At the r2SCAN level, Al-terminated θ-CuAl2(110) with 8.0 O atoms per nm², deposited at random and annealed (mean of 2 samples, cut with its top layer 1.35 Å above the next (Al) layer, termination variant 1, 163 Å² surface cell) shows an average Al–O bond length between deposited atoms and the substrate of 1.79 Å. According to PBE0-D3(BJ), the gas-phase reaction HfI4 + NH3 → HfI3(NH2) + HI (remark: not checked against measurements) has an enthalpy of reaction at 298 K of 63.6 kJ/mol and an entropy of reaction, ΔS_rxn (T = 298 K, P = 1 bar) of 48 J/(mol K). At the RPBE-D3//r2SCAN+rVV10 level, hydroxylated anatase TiO2(001) (4.7 terminal OH per nm²) with adsorbed C2H2 (molecular adsorption, coverage 0.78 nm⁻²) (remark: not checked against measurements; the real surface's reconstruction is left out) shows an adsorption energy E_ads (negative = exothermic) of -0.34 eV. According to r2SCAN, wurtzite-type AlN with indium on 8.33% of the cation sites, segregated to every second (0001) plane (no external stress, supercell composition Al44In4N48) has a c-axis longitudinal speed of sound under open-circuit conditions of 10.33 km s⁻¹.